{"compound": "CeRu2P2", "space_group": "I4/mmm, #139", "method": "r2SCAN", "magnetisation [T]": 0.094, "spin polarisation at Fermi level [%]": 30}
{"compound": "GdYCr2O8", "space_group": "I-4m2", "method": "r2SCAN+U", "magnetisation [T]": 0.65}